Calculations on Mg2ZnCd3Se3Te3 (Cm) with PBEsol yield a bulk modulus B_0 of 44 GPa.
With AM05, we obtain for NbVMo2 (P4/mmm) an average volume per atom of 15.2 Å³/atom.
With rMGGAC, we obtain for MgCN2 (R-3m) (uniaxial [0001] strain of +0.5%) a theoretical smallest valence-to-conduction band gap at the same k-point of 5.621 eV.
Calculations on ScZrRuPt (F-43m) with SOGGA yield an average volume per atom of 16.9 Å³/atom.
Calculations on Sc2TiN3 (P-3m1) with HSE06 yield a N(E) within ~0.2 eV of E_F of 0.173 states/eV per atom.
With PET-MAD-S 1.6 (machine-learned potential), we obtain for MgZnAl (I4mm) a c44 of 22.56 GPa, a polycrystalline Poisson's ratio ν (Hill average) of 0.292, a speed of sound (longitudinal, polycrystalline) of 5.046 km/s, a transverse wave speed c_T in a polycrystalline solid of 2.734 km/s and a Debye characteristic temperature from elastic data of 352.5 K.
With HSE06, we obtain for Mg4LaY (F-43m) (-1.5% biaxial strain in the (110) plane) (remark: without LO-TO splitting) a maximum zone-center phonon frequency (no LO-TO splitting) of 321 cm^-1.
Calculations on In3AlAs2Sb2 (Cmm2) (-1% uniaxial strain along [010]) with r2SCAN yield a lowest q = 0 optical phonon frequency ν_opt (minus sign if imaginary) of 45.42 cm^-1.
With PBEsol, we obtain for ScCdAlO4 (R3m) (remark: doubtful: two programs disagree under PBEsol) a lattice thermal conductivity parallel to c (300 K) of 3.648 W/m·K.
Calculations on Sc3HfN4 (Cmmm) with AM05 yield a N(E) within ~0.2 eV of E_F of 0.145 states/eV per atom.
Calculations on Ba2CaF6 (Immm) with PBEsol yield a Voigt–Reuss–Hill shear modulus of 24.54 GPa, a modulus of elasticity (Hill average) of 65.66 GPa, a polycrystalline Poisson's ratio ν (Hill average) of 0.338, a speed of sound (longitudinal, polycrystalline) of 4.663 km/s and a transverse wave speed c_T in a polycrystalline solid of 2.308 km/s.
Calculations on TaNb5N3 (Cm) with r2SCAN yield a resistivity ρ at 300 K of 34.3 μΩ-cm.
With PET-OMat-S (machine-learned potential), we obtain for Sc3Pb (Pm-3m) a lowest q = 0 optical phonon frequency ν_opt (minus sign if imaginary) of 121.2 cm^-1.
Calculations on HfZr2PbO8 (I-42m) with HISS+SOC (remark: doubtful: it includes the strain energy of another functional's geometry) yield an E_mix (ref. Zr3PbO8 and Hf3PbO8, both I-42m) of -1.278 meV/atom.
With MACE-MPA-0 (machine-learned potential), we obtain for NiZn2Al6 (P-62m) a lowest q = 0 optical phonon frequency ν_opt (minus sign if imaginary) of 86.22 cm^-1.
With r2SCAN, we obtain for NaRhF6 (R-3) (remark: without LO-TO splitting) a maximum zone-center phonon frequency (no LO-TO splitting) of 647 cm^-1.